DFT results

[DFT (r2SCAN)] K5Na3Ta3Nb5O24 [P1]: K0 = 152 GPa
[DFT (r2SCAN)] orthorhombic Bi2Ga2Y5 [Cmce] (remark: the magnetic order is undecided): largest atom-resolved magnetic moment = 0.16 Bohr magnetons, magnetization = 0.05 T, absolute value of the spin polarization at EF = 79 %
[DFT (r2SCAN)] triclinic WNa4O5 [P-1]: K0 = 67 GPa
[the study of adsorption in HSE06+D4 (starting from r2SCAN's structures)] monoclinic SrCaO4 (10-1) surface [C2]: HSE06+D4 adsorption energy of fluorine = 0.62 eV
[DFT (r2SCAN)] monoclinic IrLi2O3 [C2/c], spin-restricted: mass density = 7.95 g cm⁻³, cohesive energy of the solid = 4.69 eV per atom
[DFT (r2SCAN)] rhombohedral Al13Ni3 [R3c]: mass density = 3.72 g cm⁻³, energy relative to competing phases = 94 meV per atom, cohesive energy of the solid = 4.01 eV per atom, electronic density of states at the Fermi level N(EF) = 0.38 per eV per atom
[DFT-PBEsol] L12 Al3Sc: magnetization M = 0.00 μB/atom
[DFT (r2SCAN)] tetragonal CuPtZr4 [I422]: heat of formation = -0.48 eV per atom
[r2SCAN+rVV10] monoclinic TiPb3O5 [P2_1], neutral O vacancy (V(O)): vacancy-induced change in total magnetic moment = 0.00 Bohr magnetons
[hybrid DFT (HSE06)] tetragonal CdMgSi2P4 [I-4]: calculated smallest direct gap = 2.12 eV, calculated Eg (with SOC) = 2.11 eV
[hybrid DFT (HSE06)] trigonal Mg4Bi2O9 [P-3c1]: calculated smallest direct gap = 2.85 eV, calculated Eg (with SOC) = 2.87 eV
[a learned potential] trigonal HfZnN2 [P3m1], pair: Hf Zn: minimum MLIP antisite pair formation energy (cells relaxed with the MLIP, not with DFT) = 1.50 eV, machine-learned potential energy difference, lowest competing ordering minus the given structure, in cells relaxed by that potential and not by DFT (smallest cells, or any size if clearly below that structure) = 134 meV per atom
[the study of doping limits (r2SCAN, against HSE06's band edges)] B2AsP [I-42d]: upper limit of the Fermi level under n-type doping, measured down from the CBM = -0.34 eV, p-type doping limit relative to the valence band maximum = -0.95 eV, minimum of the electron and hole doping limits = -0.95 eV
[DFT (r2SCAN)] hexagonal Ba8Zn7PdC8O24F16 [P-6], spin-restricted: calculated band gap = 1.17 eV
[r2SCAN+rVV10] Nb4WSe10 [R3m]: K0 = 46 GPa
[DFT (r2SCAN)] tetragonal NbMgN2 [I4_1/amd]: G = 182 GPa, Young modulus = 439 GPa
[DFT (r2SCAN)] cubic Sb2O3: mass density = 5.37 g cm⁻³, cohesive energy of the solid = 4.13 eV per atom; vs observed: density 5.58 g/cm³ (senarmontite); Sb2O3 (phase not stated): cohesive energy 4.14 eV per atom (heats of formation)
[r2SCAN0] trigonal VY7Lu8O24 [P-3m1]: mass density = 7.17 g cm⁻³, energy relative to competing phases = 130 meV per atom
[hybrid DFT (HSE06)] Ba4In6O13 [Iba2]: heat of formation = -1.98 eV per atom
[DFT (r2SCAN)] W [Im-3m], (110) surface (remark: on (110), with the saddle 0.15 eV below the gas): r²SCAN barrier height Eb for dissociative chemisorption of gaseous H2O = 0.00 eV
[r2SCAN+rVV10] triclinic SnHgAg2Te2S2 (110) surface [P1] (remark: perhaps lowered by a distortion): surface formation energy = 0.35 J/m2
[r2SCANh] tetragonal Cu16TlB15Se32 [I-4]: calculated band gap = 2.02 eV
[r2SCAN+U] RuW7Si16O48 [C2] (remark: the magnetic order is undecided): largest atom-resolved magnetic moment = 0.95 Bohr magnetons, magnetization = 0.16 T, energy of the lowest non-ferromagnetic order relative to the ferromagnetic state = -16 meV per magnetic atom
[DFT (r2SCAN)] orthorhombic Pb3O4 (120) surface [Pbam]: surface formation energy = 0.36 J/m2
[DFT (r2SCAN)] orthorhombic GaInMgO4 (110) surface [Imma]: surface formation energy = 1.41 J/m2
[DFT (r2SCAN)] Sc4Ni2In5 [Pbam]: K0 = 83 GPa
[DFT (r2SCAN)] orthorhombic Pb3Hg3Ho2 [Pmmm] (remark: 4f levels left out): calculated band gap = 0.00 eV
[r2SCAN+rVV10] orthorhombic PdNbTe5 [Cmcm]: magnetization M = 0.00 μB/atom
[HSEsol] Cs12Hg11CdSb12Se36 [Cm]: calculated Eg (with SOC) = 1.52 eV, mass density = 5.97 g cm⁻³, energy relative to competing phases = 34 meV per atom
[DFT (r2SCAN)] orthorhombic CoLa3 [Pnma]: G = 13 GPa, Young modulus = 33 GPa
[DFT (r2SCAN)] Sr2Rh3Ge [R-3m]: magnetization M = 0.00 μB/atom
[r2SCAN+rVV10] Na2AuAs [Cmcm], (310) surface: surface formation energy = 0.69 J/m2